DFT results

| crystal | symmetry | system | functional | result |
|---|---|---|---|---|
| Rb₆SnCl₈ | R3̄ | Mössbauer signal from 119Sn nuclei | r2SCAN+rVV10 | isomer shift against CaSnO3 or SnO2 (Sn) 4.35 mm/s; quadrupole splitting (Sn) -0.07 mm/s; field gradient Vzz (Sn) 0.79 ×10²¹ V/m²; field gradient's asymmetry (Sn) 0.00 |
| CaPtInSn | C2/m | 119Sn Mössbauer spectrum | r²SCAN | isomer shift against CaSnO3 or SnO2 (Sn) 1.85 mm/s; quadrupole splitting (Sn) -1.06 mm/s; field gradient Vzz (Sn) 12.7 ×10²¹ V/m²; field gradient's asymmetry (Sn) 0.20 |
| Y₆PtSn₂ | P6̄2m | Mössbauer signal from 119Sn nuclei | r²SCAN | isomer shift against CaSnO3 or SnO2 (Sn) 1.78 mm/s; quadrupole splitting (Sn) -0.59 mm/s; field gradient Vzz (Sn) 7.10 ×10²¹ V/m²; field gradient's asymmetry (Sn) 0.00 |
| K₂LiSnCl₅ | Cmc2₁ | Mössbauer signal from 119Sn nuclei | r2SCAN+rVV10 | isomer shift against CaSnO3 or SnO2 (Sn) 3.86 mm/s; quadrupole splitting (Sn) 1.28 mm/s; field gradient Vzz (Sn) -14.9 ×10²¹ V/m²; field gradient's asymmetry (Sn) 0.49 |
| SnAs₄Se₇ | P3̄m1 | Mössbauer signal from 119Sn nuclei | r2SCAN+rVV10 | isomer shift against CaSnO3 or SnO2 (Sn) 3.54 mm/s; quadrupole splitting (Sn) 0.11 mm/s; field gradient Vzz (Sn) -1.27 ×10²¹ V/m²; field gradient's asymmetry (Sn) 0.00 |
| ZnSnSi2O6 | C2/c | 119Sn Mössbauer spectrum | r²SCAN | isomer shift against CaSnO3 or SnO2 (Sn) 3.21 mm/s; quadrupole splitting (Sn) 1.92 mm/s; field gradient Vzz (Sn) -22.3 ×10²¹ V/m²; field gradient's asymmetry (Sn) 0.46 |
| Zr₆Sn₂P | P6̄2m | Mössbauer signal from 119Sn nuclei | r²SCAN | isomer shift against CaSnO3 or SnO2 (Sn) 1.69 mm/s; quadrupole splitting (Sn) -0.80 mm/s; field gradient Vzz (Sn) 9.64 ×10²¹ V/m²; field gradient's asymmetry (Sn) 0.00 |
| BaPd3Sn2 | P6/mmm | 119Sn Mössbauer spectrum | r²SCAN | isomer shift against CaSnO3 or SnO2 (Sn) 1.77 mm/s; quadrupole splitting (Sn) 1.03 mm/s; field gradient Vzz (Sn) -12.4 ×10²¹ V/m²; field gradient's asymmetry (Sn) 0.00 |
| BeSnF4 | P21/m | 119Sn Mössbauer spectrum | r2SCAN+rVV10 | isomer shift against CaSnO3 or SnO2 (Sn) 3.86 mm/s; quadrupole splitting (Sn) 1.47 mm/s; field gradient Vzz (Sn) -17.7 ×10²¹ V/m²; field gradient's asymmetry (Sn) 0.12 |
| Ba3SnP3 | P21/c | 119Sn Mössbauer spectrum | r2SCAN+rVV10 | isomer shift against CaSnO3 or SnO2 (Sn) 1.68 mm/s; quadrupole splitting (Sn) 0.38 mm/s; field gradient Vzz (Sn) -4.45 ×10²¹ V/m²; field gradient's asymmetry (Sn) 0.33 |
| Ru₂GaSn | Fm3̄m | Mössbauer signal from 119Sn nuclei | r²SCAN | isomer shift against CaSnO3 or SnO2 (Sn) 1.22 mm/s; quadrupole splitting (Sn) 0.00 mm/s |
| Rb₂Sn₂Ge₂O₇ | P3̄m1 | Mössbauer signal from 119Sn nuclei | r²SCAN | isomer shift against CaSnO3 or SnO2 (Sn) 2.54 mm/s; quadrupole splitting (Sn) 2.03 mm/s; field gradient Vzz (Sn) -24.5 ×10²¹ V/m²; field gradient's asymmetry (Sn) 0.00 |
| ZrSn₂Se₄ | Pbam | Mössbauer signal from 119Sn nuclei | r2SCAN+rVV10 | isomer shift against CaSnO3 or SnO2 (Sn) 3.36 mm/s; quadrupole splitting (Sn) 0.72 mm/s; field gradient Vzz (Sn) -8.51 ×10²¹ V/m²; field gradient's asymmetry (Sn) 0.32 |
| BaPd₂SnSb | P4/nmm | Mössbauer signal from 119Sn nuclei | r²SCAN | isomer shift against CaSnO3 or SnO2 (Sn) 1.91 mm/s; quadrupole splitting (Sn) 0.25 mm/s; field gradient Vzz (Sn) -3.03 ×10²¹ V/m²; field gradient's asymmetry (Sn) 0.00 |
| ordered In₁.₅Ga₃.₅Sn | P2/m | Mössbauer signal from 119Sn nuclei | r²SCAN | isomer shift against CaSnO3 or SnO2 (Sn) 2.59 mm/s; quadrupole splitting (Sn) 0.31 mm/s; field gradient Vzz (Sn) -3.70 ×10²¹ V/m²; field gradient's asymmetry (Sn) 0.37 |
| CsLiSnSe₂ | C2/m | Mössbauer signal from 119Sn nuclei | r2SCAN+rVV10 | isomer shift against CaSnO3 or SnO2 (Sn) 2.93 mm/s; quadrupole splitting (Sn) 1.65 mm/s; field gradient Vzz (Sn) -19.9 ×10²¹ V/m²; field gradient's asymmetry (Sn) 0.07 |